First-principles data

At the r²SCAN+rVV10 level, the reaction W-O + HBr → W-Br + H-O of one molecule with one W-O bond in WO₃ glass (product of attack on a representative 1.91 Å W–O bond, attacked W initially coordinated by 5 O, leaving O by 2 W at 108° to that bond) (remark: a learned potential made the glass; its cells are open ones, with large voids; the attacked bond doesn't fully break) shows a d(W–O) between the attacked and leaving atoms of 2.15 Å, a W···Br separation of the attacked centre and the guest molecule's Br of 2.57 Å, a distance between the attacking molecule's bromine and the transferring hydrogen of 2.60 Å and a distance d(O–H) between the leaving and transferred atoms of 0.98 Å.